Calculated properties

## rutile TiO₂ (P4₂/mnm, #136)
r2SCAN, harmonic results
lowest optical phonon at Γ (negative if imaginary) by r2SCAN: 75 cm⁻¹
highest phonon at Γ without the LO shift by r2SCAN: 811 cm⁻¹
lowest phonon among the waves that double the cell (negative if imaginary) by r2SCAN: 48 cm⁻¹
most imaginary phonon (negative, or 0 if there is none) by r2SCAN: -22 cm⁻¹
top of the phonon spectrum by r2SCAN: 812 cm⁻¹
lab value: highest zone-centre phonon = 826 cm⁻¹ (rutile, B2g, highest Raman-active mode)